LDA run on neon (Ne) [Im-3m], +3% biaxial (001) strain at constant perpendicular cell length finished: ΔE vs. the undeformed cell = -0.754 meV atom⁻¹, mean in-plane normal stress in the tension-positive convention = 0.514 GPa
r2SCAN run on SnCr3O8 [P2] finished: mass density = 5.548 g/cm^3, average nearest-neighbor distance = 1.902 Å, cell parameter a = 4.403 Å, unit-cell parameter b = 5.489 Å, c-axis lattice parameter = 4.988 Å, angle β between the conventional lattice vectors a and c = 91.13 deg
r2SCAN run on PtNiPd2Ge2 [P-4m2] finished: mass density = 11.52 g/cm^3, average nearest-neighbor distance = 2.439 Å, cell parameter a = 3.718 Å, c-axis lattice parameter = 6.380 Å, average of the 8 shortest interatomic distances from the Pt site = 2.549 Å
HSE06 run on Sn3ZnMg2O6 [Cm] finished: heat of formation = -1.72 eV per atom
MACE-MPA-0 (machine-learned potential) run on CaLa2ZrO6 [R-3] (remark: without LO-TO splitting) finished: highest-frequency Γ mode without LO–TO splitting = 630 cm⁻¹
HSE06 run on HgCsN3O6 [R3], -4.5% biaxial (0001) strain at constant perpendicular cell length finished: average nearest-neighbor distance = 1.515 Å, minimum distance from Cs to its nearest neighbors = 3.065 Å, longest center-to-vertex distance in the Cs coordination polyhedron = 3.240 Å
r2SCAN0 run on GdRbSeS [P2/m], constrained to the CsGdSeS lattice finished: calculated E_g = 3.53 eV
LDA (VWN) run on CoPt2 [I4/mmm] finished: near-Fermi-level density of states (DOS, window half-width ≈ 0.2 eV) = 1.013 states/eV per atom, ⟨v_F⟩ = 4.081 10⁵ m/s, spin polarization near the Fermi level = -40.38 %, largest on-site spin moment = 1.909 μ_B